Calculated properties

## CsRb2RhF6 (space group R-3)
DFT-PBEsol results
static permittivity: 6.0

## NiGa2Se4 (space group P-42m)
DFT-PBEsol results
elastic constant C13: 35.15 GPa
elastic constant C33: 59.16 GPa
elastic constant C44: 27.36 GPa
largest spin moment on one atom: 0.908 μB
Poisson's ratio (Hill average): 0.300
longitudinal speed of sound in a polycrystal: 3.615 km/s

## F6 Ga1 Rh1 (space group R-3, no. 148)
WC results
mean electron mass: 2.81 electron masses

## RbNaO6 (space group C2/m)
DFT-r2SCAN results
mean distance from the Na site to its 14 nearest neighbours: 2.797 Å